We ran r2SCAN+rVV10 on Au2Bi (Fd-3m) and found that its volumetric mass density is 15.77 g cm⁻³, its energy relative to competing phases is 13 meV per atom, its cohesive energy is 3.38 eV atom⁻¹ and its DOS at E_F is 0.21 per eV per atom. As measured, it has a density of 15.891 g/cm³ (maldonite (Cu2Mg type), 298 K, X-ray diffraction).

When FeCoP4 (P2/m) is calculated with r²SCAN, the volumetric mass density is 5.15 g cm⁻³, the energy relative to competing phases is 33 meV per atom, the cohesive energy is 4.28 eV atom⁻¹ and the DOS at E_F is 0.12 per eV per atom.